Computed values

- wurtzite GaN in P63mc, Sn on Ga's site next to a vacancy of Ga, charge 0, spin 1, about Cs symmetry, nucleus: N with 3 Ga at 1.92 to 1.93 Å, with the most spin, mean of 2 alike: r²SCAN on HSE06 geometries (remark: in a test radical the isotropic part was over 25% off the all-electron value) isotropic ¹⁴N hyperfine coupling a 30.5 MHz, axial ¹⁴N hyperfine coupling b (A∥ = a + 2b) 18.7 MHz
- h-BN in P6_3/mmc, hexagonal, Al–Al defect pair (Al(B)–Al(B)), at the measured lattice, charge +1, spin 1/2, about C2 symmetry, nucleus: N with 3 B at 1.43 to 1.47 Å, 2.42 Å from the atom with the most spin, mean of 2 alike: HSE isotropic ¹⁴N hyperfine coupling a 4.02 MHz, axial ¹⁴N hyperfine coupling b (A∥ = a + 2b) 1.87 MHz, quadrupole coupling eQVzz/h of ¹⁴N 0.58 MHz, field-gradient asymmetry η 0.56, net spin on the atom (in its Voronoi cell) 0.028 electrons, net s spin on the atom (in its PAW sphere) 0.002 electrons
- w-AlN, Hf–vacancy defect pair (Hf(Al)–V(N)), charge 0, spin 1, about Cs symmetry, nucleus: N with 4 Al at 1.90 to 1.93 Å and 1 Hf at 2.90 Å, 2.9 Å from the atom with the most spin: PBEsol on HSE06 geometries isotropic ¹⁴N hyperfine coupling a 9.52 MHz, axial ¹⁴N hyperfine coupling b (A∥ = a + 2b) 1.01 MHz, quadrupole coupling eQVzz/h of ¹⁴N 0.62 MHz, net spin on the atom (in its Voronoi cell) 0.059 electrons
- β-Si3N4 in P6_3/m, hexagonal, B–Ti defect pair (B(Si)–Ti(Si)), charge 0, spin 1/2, about Cs symmetry, nucleus: N with 1 B at 1.57 Å and 2 Si at 1.73 Å, 2.55 Å from the atom with the most spin, mean of 2 alike: HSE isotropic ¹⁴N hyperfine coupling a 4.30 MHz, axial ¹⁴N hyperfine coupling b (A∥ = a + 2b) 2.13 MHz, quadrupole coupling eQVzz/h of ¹⁴N -2.51 MHz, field-gradient asymmetry η 0.39, net spin on the atom (in its Voronoi cell) 0.035 electrons, net s spin on the atom (in its PAW sphere) 0.002 electrons